Computed values

r²SCAN+D4 gives MgHgSe2 in P3m1 an elastic constant C33 of 81.36 GPa, an elastic constant C44 of 12.42 GPa, a Poisson's ratio (Hill average) of 0.368, a longitudinal speed of sound in a polycrystal of 3.505 km/s, a transverse speed of sound in a polycrystal of 1.600 km/s and an elastic Debye temperature of 177.6 K.
DFT-PBEsol gives SnZn4SeTe4 in Cm a mean distance from the Zn site to its 6 nearest neighbours of 2.974 Å.
MACE-MPA-0 (machine-learned potential) gives VTa2C3 in P-3m1 a shear modulus (Hill average) of 199.1 GPa, a Young's modulus (Hill average) of 496.8 GPa, an elastic constant C11 of 589.7 GPa, an elastic constant C12 of 183.2 GPa, an elastic constant C13 of 216.0 GPa and an elastic constant C33 of 545.1 GPa.
HSEsol gives Se (selenium) in Pm-3m (initial space group: Pm-3m) a computed band gap of 0.00 eV. In the lab, Se (trigonal, P3121) shows a band gap of 1.87 eV.
DFT (LDA) predicts that a 2D sheet of TiSn2S6 (isotropic in-plane strain of +1.5%) has an ionization potential of 6.59 eV.
DFT-PBEsol gives CoFe in P21/m a net moment of 2.15 μB per atom. Experiment gives CoFe (Pm-3m) a saturation moment per atom of 2.5 μB (0 K).
DFT-PBEsol predicts that Sc2TiSiO7 in Cm (uniaxial strain ∥ [100]: -0.5%) (remark: doubtful) has a mean electron mass of 3.48 electron masses.
PET-MAD-S 1.6 (machine-learned potential) gives GeSi2N4 in P21/m (-0.8% equibiaxial strain in (001)) a volume of 10.9 Å³ per atom.
DFT-PBE gives SnGeSiN4 in Pm (remark: doubtful: it includes the strain energy of another functional's geometry) an energy of formation of -0.14 eV per atom.
DFT-PBEsol predicts that ordered InGa0.5Al0.5Se3 in R3 (uniaxial strain ∥ [0001]: +0.75%) has a mean transverse strain of -0.186 %.
WC gives Ge6SeTe5 in Cm (+2% biaxial strain in the (001) plane) a computed band gap of 0.23 eV.
DFT-PBEsol gives HfZrSi2O8 in I-4m2 (at 5 GPa) a computed band gap of 4.89 eV.
EAM (force field) predicts that TaNi2 in I4/mmm (at 15 GPa) (remark: doubtful: it relaxed to a cell whose proportions differ from the given one's by over 8%; without LO-TO splitting) has a top optical phonon of 292 cm⁻¹.
r²SCAN+D3(BJ) gives InB6N7 in Fmm2 a density of 3.372 g/cm³, a mean distance to the nearest neighbour of 1.478 Å, a lattice constant a of 6.448 Å, a lattice constant b of 18.77 Å, a lattice constant c of 4.519 Å and a mean distance from the In site to its 3 nearest neighbours of 1.950 Å.
LDA (VWN)+SOC predicts that Ti (titanium) in Im-3m has a computed band gap of 0.00 eV. Experiment gives Ti (Im-3m) a band gap of 0 eV (β (bcc), metallic, no gap).
PET-MAD-S 1.6 (machine-learned potential) gives ordered Zr0.4Ti0.6N in I4/mmm (-0.75% equibiaxial strain in (001)) an energy relative to the unstrained cell of 2.225 meV/atom and a mean in-plane stress, positive in tension of -4.510 GPa.